First-principles data

Task: estimate the HSE06 ΔSCF on r2SCAN+rVV10 geometries result for a C atom (in CH3; bonded to 3 H, and to Si of the surface) of reacted HfCp2Me2 (split into C11H13Hf (on O) and CH3 (on Si)) on SiO2 (amorphous, dried, strained and exposed Si, free OH: 1.4/nm²) (areal coverage of 0.69 per square nanometer) (remark: its lab check passed, but had no case like this; one small patch, and a learned potential made the glass; the surface is metastable, as it has a lower form; other products may be lower).
Answer: E_B(C 1s) (adsorbate-free surface E_vac = 0, calibrated to one experimental line) 290.04 eV